First-principles data

compound & case & method & remark & result \\
\hline
amorphous Al2O3 & reaction Al-O + HCl → Al-Cl + H-O of one molecule with one Al-O bond, at one 1.88 Å bond picked for a low transition state, with the attacked Al bonded to 5 O, and the leaving O to 3 Al at angles of 94° and 131° to the bond, in the product & r2SCAN+rVV10 & a learned potential made the glass; other bonds change too; the molecule falls apart with no barrier; the attacked bond doesn't fully break & partial charge of the attacked aluminum from Bader analysis 2.51 e; atoms-in-molecules (AIM) net charge of the leaving oxygen -1.53 e; Bader charge of the molecule-derived Cl -0.84 e; Bader charge on the transferred H atom 0.65 e \\
a-Al$_3$O$_3$N & reaction Al-N + H2O → Al-OH + H-N of one molecule with one Al-N bond, at one 1.78 Å bond picked as typical, with the attacked Al bonded to 2 O and 2 N, and the leaving N to 4 Al at angles of 94°, 110° and 116° to the bond, with the molecule beside it, before it reacts & r2SCAN+rVV10 & a learned potential made the glass; other bonds change too & partial charge of the attacked aluminum from Bader analysis 2.45 e; atoms-in-molecules (AIM) net charge of the leaving nitrogen -2.38 e; Bader charge of the molecule-derived O -1.47 e; Bader charge on the transferred H atom 0.65 e \\
a-HfAl$_2$O$_5$ & reaction Al-O + NH3 → Al-NH2 + H-O of one molecule with one Al-O bond, at one 1.79 Å bond picked as typical, with the attacked Al bonded to 4 O, and the leaving O to 1 Al and 2 Hf at angles of 120° and 128° to the bond, with the molecule beside it, before it reacts & r2SCAN+rVV10 & a learned potential made the glass; other bonds change too & partial charge of the attacked aluminum from Bader analysis 2.50 e; atoms-in-molecules (AIM) net charge of the leaving oxygen -1.45 e; Bader charge of the molecule-derived N -1.38 e; Bader charge on the transferred H atom 0.46 e \\
a-Zr$_2$Al$_2$O$_7$ & reaction Al-O + H2O → Al-OH + H-O of one molecule with one Al-O bond, at one 2.08 Å bond picked as typical, with the attacked Al bonded to 5 O, and the leaving O to 2 Al and 2 Zr at angles of 91°, 94° and 109° to the bond, at the transition state & r2SCAN+rVV10 & a learned potential made the glass; other bonds change too & partial charge of the attacked aluminum from Bader analysis 2.48 e; atoms-in-molecules (AIM) net charge of the leaving oxygen -1.42 e; Bader charge of the molecule-derived O -1.38 e; Bader charge on the transferred H atom 0.60 e \\
amorphous AlN & reaction Al-N + NH3 → Al-NH2 + H-N of one molecule with one Al-N bond, at one 1.9 Å bond picked as typical, with the attacked Al bonded to 4 N, and the leaving N to 4 Al at angles of 112°, 116° and 121° to the bond, at the transition state & r2SCAN+rVV10 & a learned potential made the glass; other bonds change too; the attacked bond doesn't fully break & partial charge of the attacked aluminum from Bader analysis 2.41 e; atoms-in-molecules (AIM) net charge of the leaving nitrogen -2.23 e; Bader charge of the molecule-derived N -1.53 e; Bader charge on the transferred H atom 0.46 e \\
a-MgAl$_2$O$_4$ & reaction Al-O + H2O → Al-OH + H-O of one molecule with one Al-O bond, at one 1.91 Å bond picked as typical, with the attacked Al bonded to 6 O, and the leaving O to 3 Al and 1 Mg at angles of 91°, 95° and 166° to the bond, in the product & r2SCAN+rVV10 & a learned potential made the glass; other bonds change too & partial charge of the attacked aluminum from Bader analysis 2.51 e; atoms-in-molecules (AIM) net charge of the leaving oxygen -1.45 e; Bader charge of the molecule-derived O -1.51 e; Bader charge on the transferred H atom 0.59 e \\